Calculated properties

tetragonal VPd9Ag2 (P4/mmm, no. 123) by r²SCAN+SOC → magnetic anisotropy constant 0.11 MJ/m³, magnetic anisotropy energy 0.12 meV per magnetic atom
rhombohedral Ta2VSe2S4 (R3m, no. 160) by r²SCAN+SOC → magnetic anisotropy constant -5.12 MJ/m³, magnetic anisotropy energy -5.7 meV per magnetic atom
monoclinic PtCuAl (C2/m, no. 12) by r²SCAN → field gradient Vzz (Pt) 5.40 ×10²¹ V/m², field gradient's asymmetry (Pt) 0.09
germanium (Ge), sulfur on a lattice site (S_Ge) by HSE06 → zero phonon line (hole capture at charge 0) 0.52 eV, relaxation energy (hole capture at charge 0) 0.10 eV, mean phonon energy (hole capture at charge 0) 25 meV, emission peak if radiative (hole capture at charge 0) 0.43 eV, emission width at 300 K (hole capture at charge 0) 0.17 eV
triclinic C28H26N4O6 (P-1, no. 2) by r²SCAN+rVV10 shifted to the HSE06 gap → Abbe number 13
rhombohedral Er7IrI12 (R-3, no. 148) by r²SCAN+rVV10 → field gradient Vzz (Ir) -5.02 ×10²¹ V/m², field gradient's asymmetry (Ir) 0.00, quadrupole coupling size (Ir) 99.0 MHz, highest NQR line (Ir) 49.5 MHz
a-Fe65B28C7 by r²SCAN (remark: a learned potential made the glass) → Young's modulus 186.944 GPa
tetragonal La2Nb2Ge2N (I4/mmm, no. 139) by r²SCAN → resistivity times mean free path along worst axis 41.1 ×10⁻¹⁶ Ω m²
cubic ordered BaZr0.5Ti0.5O3 (Fm-3m, no. 225), lanthanum dopant on a barium site (La_Ba), growth conditions most conducive to defect formation by r²SCAN with HSE06 band edges (remark: further charges may be stable) → formation energy with Fermi level in mid gap -1.06 eV
tetragonal Ca2PdH6 (I4/mmm, no. 139) by r²SCAN → daylight through a 10 nm film 73 %
B2 TmIr by r²SCAN → hydrostatic bulk modulus 154 GPa
rhombohedral magnesium orthovanadate (Mg3V2O8) (R-3m, no. 166), molybdenum dopant on a vanadium site (Mo_V), growth conditions most conducive to defect formation by r²SCAN with HSE06 band edges (remark: further charges may be stable) → formation energy with Fermi level at valence band top (charge +1) -2.70 eV, formation energy with Fermi level at valence band top (charge 0) 1.23 eV
Ba2AuGa7 (P-4m2), 197Au Mössbauer spectrum by r²SCAN → quadrupole splitting (Au) -0.96 mm/s, field gradient Vzz (Au) -9.05 ×10²¹ V/m², field gradient's asymmetry (Au) 0.00
Hf2MnPt (P4/mmm) by r²SCAN → field gradient Vzz (Hf) 5.02 ×10²¹ V/m², quadrupole coupling size (Hf) 409 MHz, highest NQR line (Hf) 87.6 MHz
Si0.78125Ge0.21875/Si0.59375Ge0.3125Sn0.09375 heterojunction, strained to Ge (001) by HSE06+SOC (remark: the electron barrier from the first layer into the second missed its lab check) → electron barrier from the first layer into the second 0.349 eV
monoclinic Rb4RuO5 (C2, no. 5) by r²SCAN shifted to the HSE06 gap → birefringence at 589 nm 0.233
monoclinic Th(NO3)2(OH)2·2H2O (C2/c, no. 15), p-type carriers by HSE06+SOC (remark: The holes are so heavy that they may hop rather than move in bands, which the calculation assumes) → Seebeck coefficient at 300 K (doping 1e+18 per cm³) 792 μV/K, Seebeck coefficient at 300 K (doping 1e+19 per cm³) 594 μV/K, Seebeck coefficient at 300 K (doping 1e+20 per cm³) 395 μV/K, Seebeck coefficient at 300 K (doping 1e+21 per cm³) 191 μV/K
monoclinic WO(P2O7) (C2/m, no. 12), copper in an interstitial position (Cu_i), growth conditions most conducive to defect formation by r²SCAN+rVV10 with HSE06 band edges (remark: further charges may be stable) → formation energy with Fermi level at valence band top (charge +3) -4.39 eV, formation energy with Fermi level at valence band top (charge 0) 0.65 eV
monoclinic Sb2SeS2 (C2/m, no. 12) by HSE06+SOC → undoped carriers of each sign (600 K) 1.4e+14 per cm³
tetragonal ordered LiAgAuIn0.5Al0.5 (P-4m2, no. 115) by r²SCAN → field gradient's asymmetry (Ag) 0.06, field gradient Vzz (Au) -1.96 ×10²¹ V/m², field gradient's asymmetry (Au) 0.64, quadrupole coupling size (Au) 26.0 MHz, highest NQR line (Au) 13.8 MHz
glassy Sb56Te44 by r²SCAN with HSE06's shift (remark: a learned potential made the glass; this method failed a lab check: Tauc gap, between like materials) → computed Tauc gap 0.487 eV
trigonal Bi2Sn2Te5 (P-3m1, no. 164), p-type carriers by r²SCAN+SOC (remark: The undoped crystal's own electrons and holes change the coefficient by 10 μV/K or more up to 10¹⁹ per cm³ at 300 K, up to 10²⁰ at 600 K and up to 10²⁰ at 900 K, and the second set's often at heavier doping and lower temperature too. Those values hang on the overlap, and on giving electrons and holes the same relaxation time. r2SCAN can close a real gap. HSE06 gives these bands no gap) → highest power factor over relaxation time (900 K) 63 ×10¹⁰ W/(m K² s)
BiTeBr on WSe2 by r²SCAN+rVV10 with HSE06 band edges (remark: unreliable, as it has next to no gap; this method failed a lab check: barrier for holes) → hole barrier from the lower sheet into the upper 1.620 eV
orthorhombic VMn2Rh3 (Pmmm, no. 47) by r²SCAN+SOC → orbital moments (spins along c, Mn) 0.015 μB, orbital moments (spins along b, Mn) 0.014 μB
monoclinic ordered Cs0.5Rb1.5HgPb (Pm, no. 6) by r²SCAN → quadrupole coupling size (Hg) 511 MHz, highest NQR line (Hg) 261 MHz
monoclinic diselenium pentoxide (Se2O5) (P21/c, no. 14), oxygen vacancy (V_O), 4e Wyckoff site, (x, y, z) = (0.21, 0.61, 0.88) by DD-RSH-CAM (remark: From another starting structure this defect rearranged the whole cell, so a lower form exists, its energies are upper limits, and its levels may be wrong) → transition level above valence band (+2/0) 1.95 eV, transition level below conduction band (+2/0) 4.54 eV
skutterudite IrP3 (Im-3), at 600 K by r²SCAN → frequency below which heat is carried (50%) 60 cm-1, frequency below which heat is carried (90%) 139 cm-1
MnCo3As4 (P2/m) by r²SCAN+SOC → magnetic anisotropy constant 0.26 MJ/m³, magnetic anisotropy energy 0.063 meV per magnetic atom, magnetic anisotropy field 1.1 T, magnetic hardness parameter 0.99, bound on the energy product 67 kJ/m³
trigonal Cs3Ag2YF9 (P-3m1, no. 164) by HSE06 → computed band gap 0.3 eV
tetragonal BaAu2SiTe4 (I-42m, no. 121) by r²SCAN+rVV10 → quadrupole coupling size (Au) 275 MHz, highest NQR line (Au) 137 MHz
monoclinic Y4C7 (P21/c, no. 14), p-type carriers by r²SCAN+SOC (remark: The undoped crystal's own electrons and holes change the coefficient by 10 μV/K or more up to 10¹⁹ per cm³ at 300 K, up to 10²⁰ at 600 K and up to 10²⁰ at 900 K, and the second set's often at heavier doping and lower temperature too. Those values, of which some even have their sign reversed, hang on the gap, and on giving electrons and holes the same relaxation time. r2SCAN usually makes a gap too narrow. HSE06 gives these bands a gap of 0.33 eV) → highest power factor over relaxation time (with a coefficient of at least 100 microvolt per K, 600 K) 17 ×10¹⁰ W/(m K² s)
film of cubic BP(111)B on rhombohedral NiBr2(0001) by r²SCAN+rVV10 → work of separation 0.27 J/m², shortest distance across 3.54 Å, interface dipole -0.26 eV